First-principles data

When ScCoSi2 in No. 62 is calculated with r2SCAN (remark: metallic, and in good metals electrons carry most of the heat), the B/G is 1.45, the vl is 7.72 km/s, the speed of sound (transverse waves) is 4.62 km/s, the average sound velocity is 5.12 km/s, the characteristic Debye temperature Θ is 635 K and the minimum phonon thermal conductivity is 1.6 W/m-K.
When Zr5Ta in No. 8 is calculated with r2SCAN, the second-order elastic constant C46 is 8.9 GPa.
When Zn2IrBr8 in No. 12 is calculated with r²SCAN+rVV10 shifted to the HSE06 gap, the calculated energy difference ΔE (absorption onset minus band gap) is 0.04 eV, the direct absorption onset at α = 10 μm⁻¹ is 1.31 eV and the ideal solar cell efficiency for a 0.5 μm thick absorber with direct absorption only is 30.9 %.
When C2H3MnN9O in No. 14 is calculated with r²SCAN+rVV10, the effective electron mass at 7° to the a direction is 5.2 m₀, the electron effective mass along b is 8.6 m₀ and the me* at 7° from the ab-plane normal is 15 m₀.
When BaAu4Bi4 in No. 137 is calculated with r²SCAN+rVV10, the principal EFG component Vzz at the Ba site is -2.73 ×10²¹ V/m², the Ba quadrupolar asymmetry parameter ηQ is 0.00, the Ba quadrupolar coupling magnitude is 15.6 MHz, the Ba NQR frequency ν_NQR (highest line) is 7.78 MHz, the principal EFG component Vzz at the Bi site is 35.4 ×10²¹ V/m² and the Bi quadrupolar asymmetry parameter ηQ is 0.39.
We ran r²SCAN shifted to the HSE06 gap on CsIrTaO6 in Imma and found that its refractive index for 589 nm light polarised parallel to the a-axis is 2.92, its index of refraction along b at a wavelength of 589 nm is 2.61 and its n (E ∥ c, λ = 589 nm) is 2.77.
When Na2CeCu2S4 in C2/m is calculated with r2SCAN, the electron occupation of the 5d subshell per cerium atom is 2.3, the electron occupation of the 4f subshell per cerium atom is 1.0, the occupied Ce 4f band center relative to the valence band maximum is -1.34 eV, the electron occupation of the 3d subshell per copper atom is 9.7, the occupied Cu 3d band center relative to the valence band maximum is -2.20 eV and the electron occupation of the 3p subshell per sulfur atom is 4.8.
When Na6Be8O11 in No. 2 is calculated with r²SCAN + spin-orbit coupling, the VB spin splitting is 0.00 meV, the valence-band spin-splitting coefficient α is 0.00 eV Å, the conduction-electron spin splitting is 0.00 meV and the linear spin-splitting coefficient of the conduction band is 0.00 eV Å.
When Ca2RhP in R3m is calculated with r²SCAN+rVV10, the principal EFG component Vzz at the Rh site is 9.64 ×10²¹ V/m², the Rh quadrupolar asymmetry parameter ηQ is 0.00, the principal EFG component Vzz at the P site is 1.58 ×10²¹ V/m² and the P quadrupolar asymmetry parameter ηQ is 0.00.
When Zn2GaAsO6 in C2/c is calculated with r2SCAN, the electron occupation of the 4s subshell per arsenic atom is 0.7, the occupied As 4s band center relative to the valence band maximum is -9.44 eV, the electron occupation of the 4p subshell per arsenic atom is 1.2, the occupied As 4p band center relative to the valence band maximum is -5.40 eV, the electron occupation of the 2p subshell per oxygen atom is 5.1 and the occupied O 2p band center relative to the valence band maximum is -2.72 eV.
When Cu2MnSiS4 in No. 31 is calculated with r2SCAN, the electron effective mass along the a axis is 2.4 m₀, the electron mass parallel to the c-axis is 2.6 m₀ and the electron effective mass along b is 21 m₀.
We ran r²SCAN+rVV10 on Ba2CuAgP2 in P-6m2 and found that its volume is 24.5 Å³/atom.
We ran r2SCAN on BiInSnO6 in No. 102 and found that its electron occupation of the 5p subshell per indium atom is 0.7, its occupied In 5p band center relative to the valence band maximum is -3.11 eV, its electron occupation of the 5s subshell per tin atom is 0.6, its occupied Sn 5s band center relative to the valence band maximum is -6.32 eV, its electron occupation of the 5p subshell per tin atom is 0.9 and its occupied Sn 5p band center relative to the valence band maximum is -3.68 eV.
When TaV5Pt2 in No. 115 is calculated with r2SCAN, the log-log slope of magnetic moment versus volume is 4.03 and the hydrostatic bulk modulus is 209 GPa.
We ran r²SCAN+U on Cs2CeCu3F12 in No. 166 and found that its net spin moment is 0.06 Bohr magnetons per atom.
When NaMn(CO3)2 in P-1 is calculated with HSE06, the calculated minimum vertical gap between the valence and conduction bands is 3.05 eV.